## monoclinic SnMoPtSe6 (tin molybdenum platinum selenide) in Cm, no. 8
r²SCAN+rVV10 results
remark: doubtful: the cell and its end members may not have kept one structure
mixing energy relative to Sn2PtSe6 and Mo2PtSe6 in the C2/m structure: 130.2 meV/atom